SrPdIn4 (space group Cmcm), dilute Al solute by r²SCAN (remark: it replaces In) -> solution energy at the solubility limit 0.64 eV, volume change ΔV -7.0 Å³ per solute atom
lutetium tungsten oxide (Lu₆WO₁₂) (space group No. 148), electron self-trapping by r²SCAN -> polaron binding energy 0.81 eV, depth of the level below the bottom of the conduction band 1.71 eV, structural distortion energy ΔE_dist 0.90 eV
rhombohedral lanthanum aluminum oxide (space group No. 167), calcium-hafnium pair (Ca_La–Hf_Al) by HSE06 -> Eb (positive if bound) for neutral pair from neutral constituents 5.32 eV
CuNi₂(PO₄)₂ (space group No. 14), (010) face, top layer O (out of PO₂), then PO (out of PO₂), Ni, O, O, Cu, O, O, Ni and PO₂ by r2SCAN+U -> local magnetic moment of the topmost Ni atoms 1.65 Bohr magnetons, local magnetic moment of the topmost Cu atoms 0.65 Bohr magnetons